Computed values

(0001)-oriented BaMg2Bi2 surface (space group P-3m1, no. 164), terminated by Mg over Bi, from the bulk band edges by r²SCAN+rVV10 -> E_vac − E_VBM 3.99 eV
(010)-oriented BaSrTiSe4 surface (space group P21/m, no. 11), terminated by Se over BaSrTiSe2, from the bulk band edges by r²SCAN+rVV10 -> E_vac − E_VBM 5.98 eV
(031)-oriented La4Zr3O12 surface (space group P-1, no. 2), terminated by La4Zr3O12 over La4Zr3O12, from the bulk band edges by HSE06 hybrid DFT -> E_vac − E_VBM 5.97 eV
AgCSO3F3 (space group R-3), (0001) surface, ending in 3 F over C, from the bulk band edges by r²SCAN+rVV10 -> E_vac − E_VBM 6.87 eV
Mg3VO4 (space group Cmmm), (010) surface, ending in Mg2O2 over MgVO2, from the bulk band edges by r²SCAN+U -> E_vac − E_VBM 2.45 eV
(010)-oriented Zn3Te2Se surface (space group Cc, no. 9), terminated by Zn2TeSe over Zn2TeSe, from the bulk band edges by r²SCAN+rVV10 -> E_vac − E_VBM 5.51 eV
(001)-oriented SrCa(O2)2 surface (space group C2/m, no. 12), terminated by O over Ca, from the bulk band edges by r2SCAN meta-GGA -> E_vac − E_VBM 4.24 eV
(10-14)-oriented MgZnO2 surface (space group R-3m, no. 166), terminated by MgZnO2 over MgZnO2, from the bulk band edges by r2SCAN meta-GGA -> E_vac − E_VBM 5.36 eV